{"compound": "Mn2NbZr2", "space_group": "#71", "method": "DFT (PBEsol)", "calculated VBM–CBM gap [eV]": 0.00}